Simulation summary

1. Cs3ReO4 (I-42m, no. 121): GGA-PBEsol directionally averaged hole effective mass (harmonic mean) 2.667 m₀
2. C34H20F4O2 (P-1, no. 2), external pressure of 6 GPa: r2SCAN+rVV10 (remark: doubtful) directionally averaged hole effective mass (harmonic mean) 1.374 m₀
3. BiNbO4 (Cmc21), -1.5% biaxial strain in the (001) plane: GGA-PBEsol directionally averaged hole effective mass (harmonic mean) 1.571 m₀, E_strained − E_unstrained 4.963 meV atom⁻¹, ⟨σ∥⟩ (tension positive) -3.571 GPa
4. Ga2SeS (P21/m): r2SCAN meta-GGA directionally averaged hole effective mass (harmonic mean) 0.396 m₀
5. KInP2S7 (C2, no. 5), external pressure of 1 GPa: HSE06 hybrid DFT (remark: doubtful) directionally averaged hole effective mass (harmonic mean) 1.221 m₀
6. K5AgAs2 (R-3m, no. 166): HSE06 hybrid DFT (remark: doubtful) directionally averaged hole effective mass (harmonic mean) 1.185 m₀
7. C14H22CuN4 (P-1, no. 2), external pressure of 1 GPa: r2SCAN+D3(BJ)-ATM (remark: doubtful) directionally averaged hole effective mass (harmonic mean) 6.314 m₀
8. Cd5ZnSSe5 (P3m1, no. 156), biaxially strained by -2% in the (0001) plane: r2SCAN meta-GGA directionally averaged hole effective mass (harmonic mean) 0.296 m₀, E_strained − E_unstrained 6.381 meV atom⁻¹, ⟨σ∥⟩ (tension positive) -1.744 GPa
9. ZrTiGe2O8 (I-4, no. 82): optB88-vdW (remark: doubtful) directionally averaged hole effective mass (harmonic mean) 1.585 m₀
10. CdSc2O4 (Fd-3m, no. 227), external pressure of 4 GPa: GGA-PBEsol directionally averaged hole effective mass (harmonic mean) 0.861 m₀
11. Ga2Sb2Te5Se (P1): GGA-PBEsol (remark: doubtful) directionally averaged hole effective mass (harmonic mean) 0.590 m₀
12. C4H9PO4Te (Pc, no. 7): rVV10 directionally averaged hole effective mass (harmonic mean) 1.354 m₀
13. LiHTe (Pmc21), +1.5% biaxial strain in the (100) plane: GGA-PBEsol directionally averaged hole effective mass (harmonic mean) 0.560 m₀, E_strained − E_unstrained 0.637 meV atom⁻¹, ⟨σ∥⟩ (tension positive) 0.354 GPa
14. In2Al2STe3 (P3m1, no. 156), biaxially strained by -1% in the (0001) plane: r2SCAN+D3(BJ) directionally averaged hole effective mass (harmonic mean) 0.329 m₀, E_strained − E_unstrained 1.734 meV atom⁻¹, ⟨σ∥⟩ (tension positive) -0.891 GPa
15. Al4InP2Sb3 (Imm2, no. 44), uniaxial [001] strain of +1.5%, laterally clamped: GGA-PBEsol directionally averaged hole effective mass (harmonic mean) 0.185 m₀, E_strained − E_unstrained 1.612 meV atom⁻¹, uniaxial normal stress (compression negative) 1.317 GPa
16. face-centered cubic Rn: DFT-LDA directionally averaged hole effective mass (harmonic mean) 1.469 m₀
17. AgAlSiTe2Se2 (P1, no. 1): GGA-PBEsol directionally averaged hole effective mass (harmonic mean) 0.371 m₀, total energy minus that of the C2 configuration in which 100% of pairs are unlike 13.29 meV atom⁻¹
18. Ba2AlAgO4 (P4/mmm, no. 123): GGA-PBEsol (remark: doubtful) directionally averaged hole effective mass (harmonic mean) 1.458 m₀
19. LiTiIrSn (F-43m, no. 216): DFT-LDA directionally averaged hole effective mass (harmonic mean) 0.798 m₀, Voigt–Reuss–Hill shear modulus 76.23 GPa, Hill-averaged Young's modulus 198.7 GPa, elastic stiffness coefficient c11 230.8 GPa, elastic stiffness coefficient c12 136.9 GPa
20. BaHfSn2O6 (P4mm): HSE06 hybrid DFT (remark: doubtful) directionally averaged hole effective mass (harmonic mean) 1.038 m₀
21. SrCdSCl2 (P2/m): rev-vdW-DF2 directionally averaged hole effective mass (harmonic mean) 0.701 m₀
22. LiHfRhPb (F-43m): r2SCAN meta-GGA directionally averaged hole effective mass (harmonic mean) 0.483 m₀, Voigt–Reuss–Hill shear modulus 57.83 GPa, Hill-averaged Young's modulus 150.9 GPa, elastic stiffness coefficient c11 178.3 GPa, elastic stiffness coefficient c12 104.6 GPa
23. RbMg4PAs2 (P4/mmm, no. 123): OFR2 directionally averaged hole effective mass (harmonic mean) 0.742 m₀
24. Sc3GaAl2N6 (Cm, no. 8), uniaxially strained by -0.8% along [001]: SCAN directionally averaged hole effective mass (harmonic mean) 0.619 m₀, E_strained − E_unstrained 0.695 meV atom⁻¹, uniaxial normal stress (compression negative) -2.148 GPa